First-principles data

formula	system	method	remark	initial-state ΔBE(O 1s) vs. the O mean in the defect-free film [eV]	change in the atom's initial-state O 1s binding energy on introducing the defect [eV]
low-density a-InGaZnO<sub>4</sub> model with ρ = 4.75 g·cm⁻³	O atom (neighbours Ga at 1.88 Å (which has 4 O), Ga at 1.95 Å (4 O), Ga at 2.02 Å (4 O); 1.68 Å from the defect) at an O vacancy (charge +2; the missing O was bonded to 1 In and 2 Ga; nearest metals Ga at 1.9 Å, Ga at 2.0 Å, In at 2.4 Å, Ga at 3.3 Å and Ga at 3.5 Å)	r2SCAN meta-GGA	not checked against measurements; a learned potential made the glass; without the cell's charged background, about 0.2 eV higher per unit of positive charge; with the core hole its sign may differ	1.07	1.08
amorphous In-Ga-Zn oxide (In:Ga:Zn = 3:1:2)	O atom (bonded to 1 In, 1 Ga and 2 Zn; 2.78 Å from the defect) at an O vacancy (charge 0; the missing O was bonded to 1 In and 3 Zn; nearest metals In at 1.7 Å, Zn at 2.0 Å, Zn at 2.3 Å, Zn at 2.5 Å and Zn at 3.4 Å)	r2SCAN meta-GGA	not checked against measurements; a learned potential made the glass; it may ionize in a larger cell; with the core hole its sign may differ	0.14	0.30